Task: estimate the PBEsol result for Cr substituting for Mg in MgO (Fm-3m) (1 in 27).
Answer: substitution energy E_sub 3.72 eV